Simulation summary

SiO₂(101) (α-cristobalite, 4.9 single silanols/nm²), band of the torsion of OH bonded to Si (one mode per cell) at the reacting site before the step O-HfCl3* + MeNH2 → O-HfCl2(NHMe)* + HCl (earlier: HfCl4 binds at O-H and loses Cl as HCl), simulation cell of 1.6 nm²
functional: rev-vdW-DF2
remark: such values missed their lab check in r2SCAN+rVV10
harmonic frequency: 501 cm-1